Compound	Symmetry	Functional	Density [g/cm³]	Energy above competing phases [meV/atom]	Cohesive energy [eV/atom]
rhombohedral K₃Ag₃Sb₂	R3̄m	r2SCAN+rVV10	4.72	-15	2.63